First-principles data

Within GFN1-xTB (tight binding), a freestanding sheet of PbSe (lead monoselenide) is found to have a lowest zone-centre optic mode frequency (negative when imaginary) of 42.54 cm-1.